Calculated properties

Q: What does optB88-vdW//rev-vdW-DF2 give for SiH4 adsorbed at 2.4 (CH3)3CN nm⁻² precoverage on the Si-terminated tetragonal MoSi2(112) surface (1.65 nm² of surface per periodic cell) (remark: the same calculation in rev-vdW-DF2 missed its lab check on clean surfaces)?
A: The adsorption energy (negative values indicate binding) is -0.36 eV.

Task: estimate the r2SCAN+rVV10 result for a Cl atom (in Cl2Hf; bonded to Hf) of the adsorbed product of the step O-H* + O-HfCl3* → (O)2HfCl2* + HCl (earlier: HfCl4 binds at O-H and loses Cl as HCl) on hydroxylated monoclinic ZrO2(-111), with 4.5 bridging OH per nm² (coverage 0.75 per nm²) (remark: the product may have lower forms).
Answer: Cl–Hf bond length 2.36 Å and vertical offset Δz from the highest non-H atom of the pre-adsorption surface 3.1 Å

Q: What does r²SCAN give for an O atom (bonded to 3 In and 1 Ga; 3.13 Å from the defect) at an O vacancy holding one H (charge +1; as H on metal; the missing O was bonded to 1 In and 2 Ga; nearest metals Ga at 1.9 Å, Ga at 2.5 Å, In at 2.6 Å, In at 2.9 Å and Ga at 3.6 Å) in amorphous In-Ga oxide (In:Ga = 2:1) (remark: such values missed their lab check; a learned potential made the glass)?
A: The electric quadrupole coupling constant C_Q of the O-17 nucleus is -1.75 MHz and the η_Q is 0.78.

Q: What does HSE06 give for a S_C-O_C pair in cubic diamond (carbon) (charge +1, spin 1/2, about Cs symmetry, nucleus: C with 4 C at 1.48 to 1.55 Å, 1.48 Å from the atom with the most spin, mean of 2 alike)?
A: The A_iso(¹³C) is -28.2 MHz, the ¹³C anisotropic hyperfine parameter b (A∥ = a + 2b) is 1.30 MHz, the spin-up minus spin-down electron count in the atom's Voronoi cell is -0.001 electrons, the s-orbital spin population in the atom's PAW sphere is -0.004 electrons and the l = 1 component of the spin population in the atom's PAW sphere is -0.017 electrons.

Task: estimate the rev-vdW-DF2 result for the reaction Ru(Me-amd)2(CO)2* → Ru(Me-amd)(CO)2* + Me-amd* on Al-terminated RuAl(100) precovered with 1.9 Me-amd per nm² (1.61 nm² cell, Me-amd: N,N'-dimethylacetamidinate) (remark: this method missed its lab check on clean surfaces' barriers; the clean surface was searched harder than the layer; DFT didn't follow the whole path; the clean surface's value is doubtful).
Answer: ΔΔE_TS (covered − clean, each vs. gas phase) -0.09 eV

Task: estimate the r2SCAN+rVV10 result for the band of the antisymmetric deformation of CH3 bonded to N (mixed with the antisymmetric deformation of CH3 bonded to C; scissor of CH2 bonded to C and N; the higher in wavenumber of 2 such; 4 modes per cell) at the reacting site after the step Ge-H* + Hf(NEtMe)4 → Ge-Hf(NEtMe)3* + HNEtMe on Ge(100)-(2×1):H with one H bonded to each Ge of every dimer (cell covering 1.3 square nanometres) (remark: not checked against measurements; the product may have lower forms).
Answer: IR intensity per cell with the field normal to the surface 4.0 km/mol

Task: estimate the PBEsol result for a single Ti adatom at a close-packed step of Rh(100).
Answer: distance to the nearest Rh atom at the step's foot 2.41 Å, q_B at the foot of the step 1.26 e and magnitude of the Hirshfeld spin moment at the step's foot 0.00 μ_B

Q: What does r2SCAN+rVV10 give for the etch step *Ga + *OH + HCl(g) + H2O(g) → *Ga-Cl + H2O(g) + H2O(g) (HCl turning OH into H2O, with H2O as the proton's relay) on hydroxylated (010) surface of β-Ga2O3, with terminal and bridging OH at 5.8 and 5.8 nm⁻² respectively (computational cell spanning 1.37 nm² in the surface plane)?
A: The post-reaction outward dipole of the simulation cell minus that of the pre-reaction surface (any gas-phase product excluded) is -0.27 e Å.

Q: What does ωB97M-V/C-PCM//B3LYP-D4 give for Si–O bond scission in SiF3-OSiH3, a molecular model of SiO2, via acidic hydrolysis with H3O⁺ in water (no added explicit waters, c(etchant) = 1 mol dm⁻³, via an associative pathway) (remark: this method missed its lab check; the change with temperature is unreliable; with so few waters the barrier may be far off)?
A: The log10 k (Eyring, per bond, k in s⁻¹, 80 °C, 1 M etchant) is -2.9 and the log10 k (Eyring, per bond, k in s⁻¹, 160 °C, 1 M etchant) is -1.1.

Q: What does rev-vdW-DF2 give for an ordered monolayer of the amine C12H27N (R-NH2 → RNH2*, R = dodecyl) on bare Ni(111) substrate (5.5 molecules/nm², 2 per cell) (remark: not checked against measurements)?
A: The reaction energy per molecule relative to the uncoated surface and gas-phase molecules (negative = favorable) is -1.67 eV, the energy change per unit area on reaction of the gas with the uncoated surface (negative if energy is released) is -9.2 eV/nm² and the work function of the bare surface is 5.37 eV.

Task: estimate the harmonic transition-state theory on optB88-vdW//rev-vdW-DF2 result for the reaction Cu(hfac)2* → Cu(hfac)* + hfac* on Al-terminated θ-CuAl2(001) precovered with 10.9 H per nm² (1.83 nm² cell, hfac: hexafluoroacetylacetonate) (remark: the same calculation in rev-vdW-DF2 missed its lab check on clean surfaces' barriers; the saddle has no imaginary mode on a rigid slab; the surface itself rearranges; the layer rearranges into a higher form than its reference, and a lower one may exist; may be too fast, as any rise to the separated fragments isn't counted).
Answer: common logarithm of the reaction probability per surface collision from the gas phase at 300 °C, layer blocking not included 0.0

Task: estimate the r²SCAN result for an O atom (bonded to 4 Zn at 1.94 to 2.06 Å) in amorphous In-Zn oxide (In:Zn = 1:5) (defect-free, quenched sample 5) (remark: such values missed their lab check; a learned potential made the glass).
Answer: electric quadrupole coupling constant C_Q of the O-17 nucleus -3.16 MHz and η_Q 0.35

Q: What does r²SCAN give for an O atom (bonded to 2 Ga and 1 Zn; 2.50 Å from the defect) at interstitial H (charge +1; as a hydroxyl; nearest metals Ga at 2.3 Å, In at 2.8 Å, Ga at 3.0 Å, Zn at 3.1 Å and Ga at 3.2 Å) in amorphous In-Ga-Zn oxide (In:Ga:Zn = 1:4:1) (remark: not checked against measurements; a learned potential made the glass; includes a lasting rearrangement of the glass; without the cell's charged background, about 0.2 eV higher per unit of positive charge; with the core hole its sign may differ)?
A: The initial-state ΔBE(O 1s) vs. the O mean in the defect-free film is 0.41 eV and the O 1s binding energy shift without final-state effects, relative to the same atom in the absence of the defect is 0.34 eV.

Task: estimate the PBEsol result for the band of the Si-O stretch of OH bonded to Si (mixed with the bend of OH bonded to Si; motion of the slab's own bonds; the higher in wavenumber of 2 such; 2 modes per cell) at the reacting site before the step O-H* + SiMe3(NMe2) → O-SiMe3* + HNMe2 on Si0.5Ge0.5(100) surface with OH on the dimer Si and H on the dimer Ge, in a zigzag pattern along each row (cell covering 1.2 square nanometres) (remark: one random arrangement of the alloy).
Answer: mean harmonic wavenumber weighted by IR intensity 856 1/cm

Task: estimate the HSE06 ΔSCF on r2SCAN+rVV10 geometries result for a surface Si atom (bonded to 3 N; 0.1 Å below the adsorbate-free surface's top heavy atom; one of 2 alike) beside intact adsorbed CO on bare (10-10) β-Si3N4 (0.76 nm⁻² coverage) (remark: its lab check passed, but had no case like this; a bond of the surface opens; less sure, as electrons probably drifted into a level that the hole pulls down).
Answer: BE(Si 2p3/2) relative to E_vac of the surface prior to adsorption (single-line experimental calibration) 107.94 eV and silicon 2p3/2 core-electron binding energy shift (ΔCEBE) from the same level in the substrate 0.50 eV

Q: What does r2SCAN ΔSCF on HSE06 geometries give for a Si atom (bonded to 3 N at 1.76 to 1.87 Å and 1 Si at 2.50 Å; 2.1 Å from the defect's centre; 1.1 Å into the amorphous Si3N4 from the interface) at an N vacancy (charge -1; 1.2 Å into the amorphous Si3N4 from the interface) in a stack of Si(111)–Si3N4 interface (remark: atoms' shifts narrowly missed their lab check; one small model of the interface; the frozen core made Si's shifts 12% too large in test molecules; includes this model's interface dipole)?
A: The Si 2p CLS vs. the average BE inside defect-free Si is 0.64 eV.

Q: What does RPBE//rev-vdW-DF2 give for the reaction Mo(C6H6)2* → Mo(C6H6)* + C6H6* on Si-terminated Mo5Si3(110) (remark: the path may rise further; only an estimate, as no saddle converged)?
A: The activation barrier relative to the adsorbed reactant is 2.82 eV and the transition-state energy relative to the gas-phase reactant is 2.66 eV.

Task: estimate the r2SCAN + SOC + Boltzmann transport result for YCoSi2 (Cmcm) (remark: the same calculation in r2SCAN missed its lab check).
Answer: a-axis phonon-limited resistivity at 673 K 51.5 μΩ cm, electrical resistivity due to phonon scattering at 673 K, current along b 182 μΩ cm, ρ_ph along the c axis at 673 K 39.9 μΩ cm and directionally averaged electron-phonon resistivity at 673 K 60.0 μΩ cm

Q: What does r2SCAN on HSE06 geometries give for a W_Hf-C_O pair in monoclinic hafnium dioxide (P21/c, no. 14) (charge +1, spin 1/2, on the O site with 4 Hf at a mean 2.20 Å, about C1 symmetry, nucleus: O with 3 Hf at 2.03 to 2.14 Å, 2.9 Å from the atom with the most spin) (remark: this charge is never the stable one)?
A: The oxygen-17 quadrupole coupling constant (QCC) is -0.51 MHz and the spin-up minus spin-down electron count in the atom's Voronoi cell is 0.024 electrons.

Q: What does LDA on r2SCAN+rVV10 geometries give for a free-standing Hf0.5Zr0.5O2 slab (parent phase: monoclinic P21/c, orientation: (001), cation layers: 6) (Hf and Zr on alternating planes, 2×1 lateral cell, bare faces, 2 Dy_Hf + 1 V_O in each 53 Å² cell, dopants in the outermost cation plane of the face that had the lower vacuum level prior to doping) (remark: the same calculation in r2SCAN+rVV10 missed its lab check)?
A: The Dy dopant segregation energy referenced to the mid-film position, negative for favorable segregation is -0.944 eV per Dy.

Task: estimate the r2SCAN-D4//ωB97X-D3(BJ) result for the gas-phase dissociative ionization e⁻ + Ge(hmds)(OH) → Ge(OH) + hmds⁺ (rearranged) + 2 e⁻ (hmds: bis(trimethylsilyl)amido) (remark: not checked against measurements).
Answer: thermochemical threshold E_th(0 K) 9.50 eV

Task: estimate the ωB97X-D3(BJ) result for the formation of Zr(SiF3)F3 from ZrF4 and SiF2 via gas-phase insertion.
Answer: r(Zr–F) of the reacting bond in the first reactant 1.90 Å, Mayer's bond order for the reacting zirconium-fluorine bond in the first-listed reactant 0.92 and Hirshfeld charge of Zr in the first reactant 1.06 e

Q: What does DLPNO-CCSD(T)/CBS//B3LYP-D4 plus ωB97M-V/SMD solvation give for the aqueous cleavage of the Si-O bond of Si(OH)2F-OH by water (3 further explicit waters, in pure water, associative path) (remark: this method missed its lab check)?
A: The free energy of the pre-reaction complex with respect to the isolated reactants at 25 °C is 5.5 kJ/mol, the Gibbs free energy of the first transition state (Si-O bond formation) relative to the separated reactants at 25 °C is 38.4 kJ/mol, the Gibbs free energy at 25 °C of adduct intermediate Int1 referenced to the infinitely separated reactants is 38.1 kJ/mol, the TS2 free energy vs. free reactants (2 H transfers, 25 °C) is 70.7 kJ/mol, the ΔG of the second intermediate vs. separated reactants (adduct, 25 °C) is 56.2 kJ/mol and the Int3 adduct free energy vs. free reactants (25 °C) is 35.1 kJ/mol.

Q: What does r2SCAN on r2SCAN+rVV10 geometries give for a Br atom (in Br5Ta; bonded to Ta; accepting 2 H bonds from O; one of 5 alike) of reacted TaBr5 (turned into Br5HOTa (with OH from the slab, with no bond to the surface)) on hydroxylated α-Al2O3(0001) slab carrying 15.3 bridging OH groups per square nanometer of surface (0.73 nm⁻² coverage) (remark: other products may be lower)?
A: The Br Bader charge (ground state) is -0.54 e, the atoms-in-molecules (AIM) charge on Br with the core vacancy present and its charge counted is 0.08 e, the core-hole-induced increase in the adsorbate's Bader electron count (overestimates CT) is 0.13 and the spread of the Br 3d5/2 initial-state shifts across like atoms (highest minus lowest) is 0.50 eV.